First-principles data

- a-Ga25As24Ge20Se31: r2SCAN meta-GGA (remark: a learned potential made the glass) static relative permittivity 17.440
- amorphous Ge37Sb19Se44: r2SCAN meta-GGA (remark: a learned potential made the glass) static relative permittivity 23.891
- amorphous 86.2GeO2-6.4Al2O3-7.4TiO2 (mol%): r2SCAN meta-GGA (remark: a learned potential made the glass) static relative permittivity 6.046
- a-Si38C40H22 (ρ = 1.914 g/cm³): r2SCAN meta-GGA (remark: a learned potential made the glass) static relative permittivity 7.346
- amorphous Ge48Sb7Se30Te15: r2SCAN meta-GGA (remark: a learned potential made the glass) static relative permittivity 25.350
- amorphous Ta61Si39 oxide: r2SCAN meta-GGA (remark: a learned potential made the glass) static relative permittivity 10.201
- a-Sb26Ge8S66: r2SCAN meta-GGA (remark: a learned potential made the glass) static relative permittivity 13.531
- amorphous 38.9Ta2O5-61.1SiO2 (mol%): r2SCAN meta-GGA (remark: a learned potential made the glass) static relative permittivity 9.139